Computed values

## CuNiSnS4 (Imma)
r²SCAN+SOC results
total spin magnetisation (μ₀M_spin): 0.09 T

## Mn-Ni-Cu-Al compound MnNiCuAl (F4̄3m)
r²SCAN+SOC results
total spin magnetisation (μ₀M_spin): 0.98 T

## ZrCo4Rh (F-43m)
r²SCAN+SOC results
total spin magnetisation (μ₀M_spin): 1.08 T

## Rh2CoGa (Fm-3m)
r²SCAN+SOC results
total spin magnetisation (μ₀M_spin): 0.66 T